First-principles data

According to HISS, a three-coordinated Si dangling-bond site (all three neighbours O) near the interface of SiO$_{2}$ on a Si(001) substrate, interface model 2 (2.6 Å into the amorphous SiO2 from interface 1, total charge 0, reaction: Si• + NH3 → Si-NH2 + H) (remark: one path at one site in one model; the bonds that change differ from those named; the released atom ends up bonded, not free; only one step of a longer route, starting from an intermediate; not checked against measurements) has a relative energy of the transition state (zero: separated neutral dangling bond and NH$_{3}$ gas molecule) of 0.31 eV and a final-state energy relative to the isolated neutral dangling bond and gas-phase NH$_{3}$ of -0.77 eV.

At the LC-ωPBE level, silicon dangling bond backed by one germanium, one oxygen and one silicon atom near the interface of HfO$_{2}$/SiO$_{2}$ on Si$_{0.5}$Ge$_{0.5}$(001) strained to the silicon lattice (0.7 Å into the Si0.5Ge0.5 from interface 1, the upper (001) face of Si0.5Ge0.5 against SiO2, total charge 0, reaction: Si• + NH3 → Si-NH2 + H) (remark: one path at one site in one model; the released atom ends up bonded, not free; more than one step, with one saddle converged; not checked against measurements) shows a relative energy of the transition state (zero: separated neutral dangling bond and NH$_{3}$ gas molecule) of 1.29 eV.

At the RPBE level, a Ge DB (Ge_2Si back-bonded) near SiO$_{2}$/relaxed Si$_{0.25}$Ge$_{0.75}$(001) (0.5 Å into the Si0.25Ge0.75 from interface 2, total charge 0, reaction: Ge• + NH3 → Ge-NH2 + H) (remark: one path at one site in one model; the bonds that change differ from those named; the released atom ends up bonded, not free; not checked against measurements) shows a relative energy of the transition state (zero: separated neutral dangling bond and NH$_{3}$ gas molecule) of 1.46 eV and a final-state energy relative to the isolated neutral dangling bond and gas-phase NH$_{3}$ of 1.20 eV.

According to LC-ωPBE, the arsenic dangling bond backed by two gallium atoms in the vicinity of the interface of Al$_{2}$O$_{3}$ with arsenic-terminated GaAs(001) (0.7 Å into the GaAs from interface 1, the upper As-terminated (001) face of GaAs against Al2O3, total charge 0, reaction: among the atoms of As• + NH3, a step that breaks As-As, Al-N and N-H and forms As-N, As-H and Al-N) (remark: one path at one site in one model; a more direct path may be much lower; the dangling bond's spin starts on another atom; more than one step, with one saddle converged; not checked against measurements) has a relative energy of the transition state (zero: separated neutral dangling bond and NH$_{3}$ gas molecule) of 2.29 eV.

At the LC-ωPBE level, a Si dangling bond (backed by three Si, a centre of the Pb family) near the interface of Si$_{0.75}$Ge$_{0.25}$(110)/SiO$_{2}$ interface with Si$_{0.75}$Ge$_{0.25}$ pseudomorphically strained to Si (0.9 Å into the Si0.75Ge0.25 from interface 1, total charge 0, reaction: Si• + NH3 → Si-NH2 + H) (remark: one path at one site in one model; the bonds that change differ from those named; the released atom ends up bonded, not free; not checked against measurements) shows a relative energy of the transition state (zero: separated neutral dangling bond and NH$_{3}$ gas molecule) of 1.20 eV.